{"compound": "Rh4S3OCl4", "space_group": "P3m1, no. 156", "method": "DFT-PBEsol", "conduction-band effective mass [m_e]": 1.19}
{"compound": "Na2AcYTe2S2", "space_group": "P2/m, no. 10", "method": "DFT-r2SCAN", "remark": "doubtful", "conduction-band effective mass [m_e]": 0.48}
{"compound": "HfZrTiS6", "space_group": "Cm, no. 8", "method": "HSE06+D3(BJ)", "remark": "doubtful", "conduction-band effective mass [m_e]": 0.64}
{"compound": "Al2SiSe", "space_group": "I-42d, no. 122", "method": "DFT-PBEsol", "conduction-band effective mass [m_e]": 0.35}
{"compound": "CsSbS2", "space_group": "R3m, no. 160", "method": "DFT-PBEsol", "conduction-band effective mass [m_e]": 0.22}
{"compound": "PbZn4Te5", "space_group": "Imm2, no. 44", "method": "DFT-PBEsol", "conduction-band effective mass [m_e]": 0.66}
{"compound": "NaB2NbO6", "space_group": "R-3, no. 148", "method": "DFT-r2SCAN", "remark": "doubtful", "conduction-band effective mass [m_e]": 1.46}
{"compound": "bismuth antimonate (BiSbO4)", "space_group": "I41/a, no. 88", "method": "SG4", "conduction-band effective mass [m_e]": 0.75}